Simulation summary

Task: estimate the r²SCAN+SOC result for CuGePAs [#160].
Answer: volume 19.9 Å³/atom

Task: estimate the PBEsol result for Li<sub>2</sub>CaBr<sub>4</sub> (lithium calcium bromide) [#12].
Answer: energy of formation -1.87 eV/atom

Task: estimate the PBEsol result for HfVO4 [I41md].
Answer: Poisson's ratio (Hill average) 0.306, longitudinal speed of sound in a polycrystal 6.970 km/s, transverse speed of sound in a polycrystal 3.684 km/s and elastic Debye temperature 550.7 K

Q: What does MEAM (force field) give for delta-Pd<sub>2</sub>Al<sub>3</sub> (3 GPa)?
A: The lowest optical phonon at the zone centre (negative if imaginary) is 95.70 cm⁻¹.